Calculated properties

Q: What does B2GP-PLYP-D3(BJ)//ωB97X-D3(BJ) give for gaseous IrOCl4⁺ (singlet, rearranged, cation of: tetrachlorooxoiridium)?
A: The singlet–triplet splitting ΔEST (triplet minus singlet, no ZPE) is 0.68 eV.

Task: estimate the r2SCAN-D4//ωB97X-D3(BJ) result for gaseous Nb(OEt)3 (name: triethoxoniobium).
Answer: singlet–triplet splitting ΔEST (triplet minus singlet, no ZPE) 0.10 eV